DFT results

r2SCAN+SOC predicts that the (101) surface plane of Cu4Pd5 [I4/mmm] (6.7 Å film) (remark: doubtful: it includes the strain energy of another functional's geometry) has a surface energy of 1.74 J/m2.

vdW-DF predicts that the (110) surface of IrCo2Ga [F-43m] (6.2 Å film) (remark: doubtful: it includes the strain energy of another functional's geometry) has a surface energy of 1.63 J/m2.

PBEsol gives the (100) surface of MoRu [C2] (7.0 Å film) a surface energy of 3.07 J/m2.

vdW-DF predicts that the (100) surface plane of KIO2F2 (potassium difluoroiodate) [Pca2_1] (12.4 Å film) (remark: doubtful: it includes the strain energy of another functional's geometry) has a surface energy of 0.45 J/m2.